r2SCAN meta-GGA run on 1.5×10²¹ cm⁻³ Te-doped Si3Ge (P-4m2 host, Si-site dopant fraction 4.17%), ordered alloy, periodic array of neutral dopants, site beside 2 Si and 2 Ge, at the undoped r2SCAN lattice, a competing form, moved to the site beside 4 Si, site symmetry -42m (remark: not checked against measurements) finished: energy relative to the preferred form with site symmetry mm2 = 0.25 eV, mean nearest-neighbour distance of tellurium = 2.659 Å, deviation of the tellurium position from the ideal site = 0.00 Å